## delafossite copper(I) gallium oxide, (11-20) face, CuGaO$_{2}$ termination above CuGaO$_{2}$, from the bulk band edges
DFT-r2SCAN results
ionization potential: 4.76 eV